DFT results

Task: estimate the LDA result for Be2Sn2PAs3 in C2 (+3% biaxial strain parallel to (001), zero out-of-plane strain).
Answer: computed minimum direct energy gap 0.648 eV

Q: What does PET-OMat-S (machine-learned potential) give for MnCoNiZn in F-43m (remark: without LO-TO splitting)?
A: The top zone-centre optical mode is 260 cm^-1.

Q: What does PBEsol give for Cs2Rb2OIBr in I4mm?
A: The m_e* is 0.35 m0.

Task: estimate the MACE-MPA-0 (machine-learned potential) result for K2CdSiO4 in I-4 (remark: doubtful: it relaxed to a cell whose proportions differ from the given one's by over 8%).
Answer: lowest optical phonon frequency at Γ (imaginary shown as negative) 67.70 cm^-1